DFT results

Formula & Space group & Case & Method & Remark & Result \\
\hline
diamond (carbon) & - & complex of substitutional Ge and interstitial C, charge -1, Cs symmetry, further mode above the host's phonon bands: the only one calculated, largest on a C with 4 C as neighbours & DFT-r2SCAN & the defect has a further local mode, which wasn't calculated & harmonic vibrational frequency 3013 cm⁻¹ \\
α-cristobalite SiO2(101) with 4.9 single silanols per nm² & - & band of the symmetric N-C stretch of CH3 bonded to N (2 modes per cell) at the reacting site after the step O-Mo(NMe2)3* → O-MoH(NMe2)2* + MeN=CH2 (earlier: Mo(NMe2)4 binds at O-H and loses NMe2 as HNMe2), 1.6 nm² cell & rev-vdW-DF2 & such values missed their lab check in r2SCAN+rVV10; the product may have lower forms & intensity-weighted band center in the harmonic approximation 928 cm⁻¹ \\
orthorhombic hafnium oxide & Pca2$_{1}$ & complex of Zr substituting for Hf and a H interstitial, charge -1, C1 symmetry, local vibrational mode: the 2nd highest of 3 & PBEsol at r²SCAN's lattice & - & harmonic vibrational frequency 1302 cm⁻¹ \\
monoclinic zirconia & - & complex of Ga substituting for Zr and N substituting for O, charge +4, at a 3-fold site of O, C1 symmetry, local vibrational mode: the 2nd highest of 3, mainly a stretch of O-N & HSE06 at r²SCAN's lattice & its lab check passed, but had no case like this; the structure may be metastable in r2SCAN & harmonic vibrational frequency 1421 cm⁻¹ \\
3C-SiC & F-43m & vacancy of C next to interstitial H, 3C polytype, charge +1, Cs but nearly C2v symmetry, local vibrational mode: the highest of 2, mainly a stretch of Si-H & RPBE at r²SCAN's lattice & rough, as the stretch pulls hard on its neighbours & harmonic mode frequency ω (90-site supercell, Brillouin zone sampled at one point) 1541 cm⁻¹ \\
pristine Mo(110) slab & - & band of the symmetric C-H stretch of CH3 bonded to Si (one mode per cell) at the reacting site after the step SiHMe3 → SiMe3* + H*, cell covering 1.1 square nanometres & rev-vdW-DF2 & such values missed their lab check in r2SCAN+rVV10; the product may have lower forms & harmonic frequency 2918 cm⁻¹ \\
hydroxylated α-Al$_{2}$O$_{3}$(0001) surface with 15.3 bridging OH groups per nm² & - & band of the rock of CH2 bonded to C and Zn (one mode per cell) at the reacting site after the step O-SiMe3* + ZnEt2 → O-ZnEt* + SiMe3Et (earlier: SiMe3(NMe2) binds at O-H and loses NMe2 as HNMe2), cell covering 1.4 square nanometres & DFT-PBEsol & such values missed their lab check in r2SCAN+rVV10; another conformer than in r2SCAN+rVV10; the product may have lower forms & harmonic frequency 615 cm⁻¹ \\
β-silicon nitride & - & complex of P substituting for Si and an O interstitial, charge 0, Cs symmetry, local vibrational mode: the 3rd highest of 3, mostly of atoms other than the defect's P and O, in a phonon gap & HSE06 at r²SCAN's lattice & its lab check passed, but had no case like this & harmonic vibrational frequency 800 cm⁻¹ \\
cubic calcium fluoride & Fm-3m & complex of Y substituting for Ca and a H interstitial, charge 0, C4v symmetry, local vibrational mode: the 3rd highest of 3, mostly of atoms other than the defect's H & DFT-r2SCAN & may lie within the host's longitudinal optical band & harmonic vibrational frequency 454 cm⁻¹ \\
2×1 Si(001) surface (clean except at the reaction site) & - & band of the bend of SiH bonded to Ge and two Si (2 modes per cell) at the reacting site after the step SiH2* → SiH* + H* (bridging neighbouring atoms of two dimers in one row (Ge and Ge)), cell covering 2.4 square nanometres & rev-vdW-DF2 & the product may have lower forms & intensity-weighted band center in the harmonic approximation 596 cm⁻¹ \\
otherwise clean Si0.25Ge0.75(001)-2×1 & - & band of the bend of SiH bonded to two Ge and Si (mixed with the bend of SiH bonded to three Ge; the higher in wavenumber of 2 such; one mode per cell) at the reacting site before the step H* + H* → H2(g) (at neighbouring atoms of two dimers in one row (Si-H and Si-H)), cell covering 2.5 square nanometres & rev-vdW-DF2 & - & harmonic frequency 582 cm⁻¹ \\
Ru(0001), with a quarter layer of O in hcp hollows (2×2) & - & band of the antisymmetric deformation of CH3 bonded to Pt (4 modes per cell) at the reacting site after the step Pt(MeCp)Me3 → Pt(MeCp)Me2* + Me*, cell covering 1.0 square nanometres & DFT-PBEsol & such values missed their lab check in r2SCAN+rVV10; the product may have lower forms & intensity-weighted band center in the harmonic approximation 1375 cm⁻¹ \\